Simulation summary

GaN, Fe atom occupying a Ga lattice site, charge -1, spin 2, about Cs symmetry, nucleus: Ga with 4 N at 1.91 to 1.97 Å, 3.18 Å from the atom with the most spin, mean of 2 alike
functional: r²SCAN on HSE06 geometries
quadrupole coupling eQVzz/h of ⁶⁹Ga: -13.0 MHz
net spin on the atom (in its Voronoi cell): 0.004 electrons